First-principles data

DFT-r2SCAN predicts that an O atom (bonded to 1 In, 1 Ga and 1 Zn; to 1 In, 2 Ga and 1 Zn without the defect; 1.85 Å from the defect) at interstitial H (charge +1; as a hydroxyl; nearest metals Ga at 2.3 Å, Ga at 2.7 Å, In at 2.8 Å, Zn at 2.9 Å and In at 3.0 Å) in amorphous phase of InGaZnO₄ (3 K/ps quench) (remark: such values missed their lab check; a learned potential made the glass; includes a lasting rearrangement of the glass) has a ¹⁷O quadrupolar coupling constant C_Q of -2.94 MHz and a η_Q of 0.76.